Simulation summary

With SG4, we obtain for α-Ti in P63/mmc a ⟨v_F⟩ of 2.568 10⁵ m/s.
Calculations on monoclinic Y3ScAl4O12 in Pm, no. 6 with MACE-MPA-0 (machine-learned potential) yield an incompressibility of 191 GPa.
Calculations on rhombohedral RbPrTe2 in R-3m, no. 166 with SevenNet-0 (machine-learned potential) (remark: without LO-TO splitting) yield a top zone-centre optical mode of 115 1/cm.
Calculations on rhombohedral NaBi2TaO6 in R3, no. 146 (R3 order with 29% unlike pairs) with HSE06 yield an average volume per atom of 15 Å³/atom.